DFT results

When CuSCN (P6₃mc) is calculated with r2SCAN, the net magnetic moment μ is 0.0 μB/atom.

We ran r2SCAN on RbNaPdO₂ (P2₁/m) and found that its net magnetic moment μ is 0.0 μB/atom.

When PbPtO₂ (Imma) is calculated with r2SCAN, the net magnetic moment μ is 0.0 μB/atom.

We ran r2SCAN on Sr2Ca2SnS5 (C2/m) and found that its net magnetic moment μ is 0.0 μB/atom.

We ran r2SCAN on LiCaN (P4/nmm) and found that its net magnetic moment μ is 0.0 μB/atom.

We ran r2SCAN on Y₃Ni₂Rh₂Pb₁₃ (P4₂32) and found that its net magnetic moment μ is 0.0 μB/atom.

When YZnIn₆P₈ (F4̄3m) is calculated with r2SCAN, the net magnetic moment μ is 0.0 μB/atom.

When Fe₃Si (P6₃/mmc) is calculated with r2SCAN, the net magnetic moment μ is 1.8 μB/atom. In experiments on Fe3Si (DO3, Fm-3m), the saturation moment per atom is 1.2 μB (extrapolated to 0 K).